First-principles data

Q: What does HSE06 give for a C-for-O substitution complexed with a Ta-for-Zr substitution in monoclinic ZrO$_{2}$ (charge 0, spin 1/2, on the O site with 4 Zr at a mean 2.21 Å, about C1 symmetry, nucleus: O with 3 Zr at 2.05 to 2.18 Å, 2.95 Å from the atom with the most spin) (remark: this charge is never the stable one)?
A: The isotropic ¹⁷O hyperfine coupling a is -6.91 MHz, the axial ¹⁷O hyperfine coupling b (A∥ = a + 2b) is -3.53 MHz, the quadrupole coupling eQVzz/h of ¹⁷O is -0.64 MHz, the field-gradient asymmetry η is 0.20, the net spin on the atom (in its Voronoi cell) is 0.024 electrons and the net s spin on the atom (in its PAW sphere) is 0.001 electrons.

Q: What does HSE06-D3(BJ)//r2SCAN+rVV10 with a ωB97M-V cluster correction give for the reaction O-H* + O-Zr(NEt2)3* → (O)2Zr(NEt2)2* + HNEt2 (later ligand exchange; following O-H* + Zr(NEt2)4 → O-Zr(NEt2)3* + HNEt2; the grafted Zr is bonded to one O of the surface) on amorphous SiO$_{2}$ with a surface OH density of 4.1 nm⁻² (1.45 nm² cell) (remark: not checked against measurements; may be largely strain; one patch of a glass that a learned potential made)?
A: The reaction energy (to the separated products) is -0.16 eV, the reaction energy (to the adsorbed products, before desorption) is -0.65 eV and the desorption energy of the gaseous product is 0.50 eV.

Q: What does PBEsol on HSE06 geometries give for an interstitial Ir atom in β-Si$_{3}$N$_{4}$ (charge +2, spin 1/2, about Ci symmetry, nucleus: Ir with 6 N at 2.26 to 2.54 Å, part of the defect and with the most spin) (remark: transition-metal guests' couplings missed their lab check; the orbital term is left out, and may be large; the isotropic part lacks core polarization)?
A: The axial ¹⁹³Ir hyperfine coupling b (A∥ = a + 2b) is 17.6 MHz.

Task: estimate the r2SCAN+rVV10 result for the etch step (*Si)GeCl3 → *SiCl + GeCl2(g) (GeCl2 leaving; once the site has reacted with 2 Cl2) on Si$_{0.5}$Ge$_{0.5}$(100)-(2×1):Cl (one Cl per dimer atom) (at the Ge that starts bonded to Cl at 2.18, Cl at 2.18, Cl at 2.20, Cl at 2.77 and Si at 2.53 Å, whose 2.18 Å bond breaks, whose 2.53 Å bond breaks, 1.22 nm² cell) (remark: includes the strain of a crowded layer; its k-points omit Γ, so the gap may be too wide; may include the relief of strain in an etched pit; one random arrangement of the alloy; other bonds change too).
Answer: highest occupied level of the slab (after the step, with any gaseous product gone, relative to vacuum) -6.31 eV and lowest unoccupied level of the slab (after the step, with any gaseous product gone, relative to vacuum) -4.78 eV